Calculations on a 2D slab of hexagonal indium(II) sulfide (P6₃/mmc, hexagonal) (thickness 1 layer) with PBE+D3(BJ) yield an energy of cleavage of 0.29 J/m2.